Calculated properties

With r²SCAN molecular dynamics, we obtain for the recoil ejection of HfF from the surface of rearranged form of bare monoclinic HfO2(001), then modified (O replaced by 2 F: 2.8 per nm²) (kick along the outward normal to the group HfF as a whole with ligands that it shared with its neighbours, which has 4 Hf-O, 1 Hf-F and 1 F-Hf bonds to the surface and whose Hf lies 1.21 Å below the highest atom, 1.06 nm² cell at 0 K, one trajectory after a recoil of 21.16 eV) a ΔPE at 13.07 fs of 1.97 eV, a ΔPE at 23.72 fs of 3.54 eV, a ΔPE at 37.65 fs of 5.84 eV, a ΔPE at 52.64 fs of 8.49 eV, a ΔPE at 69.54 fs of 11.10 eV and a ΔPE at 90.71 fs of 11.87 eV. Calculations on one impact of a neutral 25 eV Ar atom on H/Si(110) with one H atop every surface Si atom (impinging along the normal, aimed 0.1 Å from the highest Si, with the line 0.91 Å from an H atom 1.2 Å over the top and 0.10 Å from an Si atom in the top level, surface at 0 K, depths below the host's highest atom (above it negative)) with r²SCAN molecular dynamics (remark: one trajectory, not a mean) yield a ΔPE at 58.4 fs of 11.26 eV, a ΔPE at 92 fs of 16.85 eV, a ΔPE at 153.1 fs of 17.55 eV, a ΔPE at 189.8 fs of 14.82 eV, a ΔPE at 227.1 fs of 15.19 eV and a ΔPE at 292.1 fs of 14.44 eV. Calculations on the recoil ejection of SiF3 from the surface of non-crystalline SiO<sub>2</sub> with OH, rearranged, then with added HF at an areal density of 5.5 nm⁻² (1.45 nm² cell, 0 K, one simulation of a 23.74 eV kick along the outward normal to the whole SiF<sub>3</sub> unit, which is anchored by 2 Si-O bonds and whose Si sits 1.77 Å below the top atom) with r²SCAN molecular dynamics (remark: a learned potential made the glass) yield a ΔPE at 7.34 fs of 2.04 eV, a ΔPE at 14.55 fs of 4.67 eV, a ΔPE at 22.77 fs of 7.02 eV, a ΔPE at 32.82 fs of 9.38 eV, a ΔPE at 42.44 fs of 10.43 eV and a ΔPE at 55.77 fs of 11.29 eV.